SrAg2GaIn (Imm2) by PET-OMAD-S (machine-learned potential) (remark: doubtful: it relaxed to a cell whose proportions differ from the given one's by over 8%) => heat of formation -0.31 eV/atom
Ag2CdI4 (I-42m), +1.2% biaxial strain in the (100) plane by hybrid DFT (HSE06) => wavenumber of the lowest-lying optical phonon at the Brillouin zone centre (negative if imaginary) 29.04 1/cm
Cd$_3$MgS$_3$Se (P3m1, #156) by DFT (r2SCAN) => wavenumber of the lowest-lying optical phonon at the Brillouin zone centre (negative if imaginary) 30.50 1/cm, phonon thermal conductivity κ$_{ph}$ in the plane normal to c at 300 K 8.762 W/mK
RhPtCu$_4$ (P4/mmm, #123) by DFT-PBEsol (remark: without LO-TO splitting) => highest optical phonon frequency at Γ 258 1/cm